Computed values

According to LAK + Landauer transport, Ti at the Σ5 (210)[001] symmetric tilt grain boundary in fcc Cu (substituting for Cu, 1.17 solute atoms per nm²) (remark: the same calculation in r2SCAN missed its lab check on pure metals' clean boundaries; the solute changed the boundary's structure; may not be converged) has a solute-induced increase in specific grain boundary resistance of 0.157 fΩ m², a RA product of 0.302 fΩ m², a mean electron reflection probability of 25.9 % and a Landauer G/A of 0.8558 ×10¹⁵ S/m².